Calculated properties

* Cs3Ba2PuO6 in C2/m: r2SCAN shifted to the HSE06 gap principal refractive index at 589 nm (axis nearly normal to the ab plane) 1.89, refractive index at 589 nm for light polarized at 3° to a 1.92, n_b(589 nm) 1.93
* Pt2Al in Pnma: DFT-r2SCAN (remark: metallic, and in good metals electrons carry most of the heat) B/G 3.48, longitudinal wave velocity 4.43 km/s, shear wave velocity 2.02 km/s, average sound velocity 2.28 km/s, Debye temperature 277 K, κ_L,min 0.79 W m⁻¹ K⁻¹
* La2O2S in P6_3/mmc: DFT-r2SCAN shear modulus μ 48.6 GPa, Young's modulus (Y) 126 GPa, Poisson ratio 0.30, density 5.68 g cm⁻³, B 104 GPa, universal anisotropy 0.06; vs experimental value: La2O2S (P-3m1): density 5730 kg/m³, or 5.73 g/cm³
* Nb6RhSb in Pm-3: DFT-r2SCAN interband imaginary permittivity ε″ at 0.5 eV 111, interband imaginary permittivity ε″ at 0.75 eV 68, interband imaginary permittivity ε″ at 1 eV 44, interband imaginary permittivity ε″ at 1.25 eV 58, interband imaginary permittivity ε″ at 1.5 eV 61, interband imaginary permittivity ε″ at 2 eV 34
* Sn2TeAt2 in R-3m: r2SCAN+rVV10 occupied Te 5p band centre relative to the VBM -2.87 eV, astatine 6p occupation number per atom 5.1, occupied At 6p band centre relative to the VBM -2.69 eV
* orthorhombic Mo9Se11: DFT-r2SCAN Mo-4d N(E_F) per eV per Mo atom 0.79, Se-4p N(E_F) per eV per Se atom 0.32
* InNbO4 in Pnc2: DFT-r2SCAN elastic constant C11 282 GPa, elastic constant C12 150 GPa, elastic constant C13 95.4 GPa, elastic constant C22 260 GPa, elastic constant C23 135 GPa, elastic constant C33 213 GPa
* Cu2Zn in Cmcm: DFT-r2SCAN unscreened free-carrier plasma energy ħω_p 8.76 eV, minimum unscreened plasma energy over polarizations 8.15 eV, lowest bulk plasmon energy 12.27 eV, negative of the ratio of the real to the imaginary part of the permittivity at 633 nm 3.4, opaque-surface solar absorptance α_sol 18 %, VLT (10 nm film) 42 %
* Mg2UO2(PO4)2 in C2/m: DFT-r2SCAN average Mg Bader charge 1.78 e, average U Bader charge 3.15 e, average P Bader charge 3.90 e, average O Bader charge -1.45 e
* BaNi2In5 in Immm: DFT-r2SCAN barium 5p occupation number per atom 5.9, barycentre of the filled part of the Ba 5p band referenced to the Fermi energy -13.69 eV, nickel 3d occupation number per atom 9.0, barycentre of the filled part of the Ni 3d band referenced to the Fermi energy -1.65 eV, indium 5s occupation number per atom 1.2, barycentre of the filled part of the In 5s band referenced to the Fermi energy -5.54 eV
* Al4Pu4O11 in Pm: DFT-HSE06 calculated minimum direct band gap 1.25 eV
* K6Na3GaSb4 in P6_3/mmc: r2SCAN with spin–orbit coupling valence-band spin splitting 0.00 meV, coefficient α of the SOC-induced valence-band spin splitting 0.00 eV Å, CB spin splitting 0.00 meV, linear spin-splitting coefficient of the conduction band 0.00 eV Å
* MgGa2TeSe3 in P1: r2SCAN+rVV10 conduction-band density-of-states effective mass 0.22 mₑ, conduction band effective density of states N_c at 300 K 2.5e+18 per cm³, E_CB2 − E_CB1 0.62 eV, m_h 0.79 mₑ, valence band DOS mass 1.8 mₑ, valence band effective density of states N_v at 300 K 6.1e+19 per cm³
* NaBaP3O6N3H3 in C2/m: DFT-r2SCAN formation energy per atom -1.80 eV per atom
* SnF3 in C2/c: DFT-r2SCAN average electron effective mass 0.96 mₑ
* Li3BaTcN3 in R-3: DFT-r2SCAN conduction-band density-of-states effective mass 4.2 mₑ, conduction band effective density of states N_c at 300 K 2.1e+20 per cm³, E_CB2 − E_CB1 0.24 eV, m_h 1.7 mₑ, valence band DOS mass 6.6 mₑ, valence band effective density of states N_v at 300 K 4.2e+20 per cm³
* CaUI6 in C2/c: r2SCAN+rVV10 J_s 0.067 T
* Ba2PdSe in Cmcm: r2SCAN+rVV10 electric field gradient V_zz at Se -1.14 ×10²¹ V/m², η_Q(Se) 0.49
* Ir4PdB4 in P-1: DFT-r2SCAN avg. Im ε_inter for λ from 800 to 2500 nm 29
* Sr2Pt3O8 in C2/m: DFT-r2SCAN electric field gradient V_zz at Sr -8.62 ×10²¹ V/m², η_Q(Sr) 0.04, abs(C_Q) for Sr 63.6 MHz, maximum strontium nuclear quadrupole resonance (NQR) frequency 10.6 MHz
* La6Ru2Pd in C2/m: DFT-r2SCAN unscreened plasma frequency 3.36 eV, rms electron group velocity at E_F 3.84 ×10⁵ m/s, ρ_0 × λ 17.5 ×10⁻¹⁶ Ω m², smallest principal plasma frequency 2.79 eV, largest intraband plasma frequency 3.77 eV, ρλ product along the best axis 14.0 ×10⁻¹⁶ Ω m²
* Sn2Se3S in Pm: r2SCAN+rVV10 ΔE_hull 6 meV per atom, cohesive energy of the solid 3.48 eV per atom, density 5.49 g cm⁻³, ΔE_f with SOC -0.451 eV per atom
* BaSrMgAsP in Cmc2_1: DFT-HSE06 calculated minimum direct band gap 1.79 eV, calculated energy gap including spin-orbit interaction 1.54 eV
* TiNbGaC in P-6m2: DFT-r2SCAN Ti–C nearest-neighbor distance 2.10 angstrom, Nb–C nearest-neighbor distance 2.20 angstrom, Ti–Ga nearest-neighbor distance 2.81 angstrom, Nb–Ga nearest-neighbor distance 2.83 angstrom